Crystal & Space group & Functional & V/N [Å³ per atom] \\
\hline
SrCaB$_{4}$C$_{4}$ & I422, tetragonal & r²SCAN & 11.3 \\
Bi3SbV4O16 & P2 & HSE06 & 13.4 \\
Pb$_{4}$SnS$_{2}$Se$_{3}$ & R$\bar{3}$m, rhombohedral & r²SCAN & 27.9 \\
ScNbCo2Sb2 & Pmn21 & r²SCAN & 17.8 \\